DFT results

According to GGA-PBEsol, RbKNaSb (F-43m, No. 216) has a volume per atom of 33.6 A^3/atom.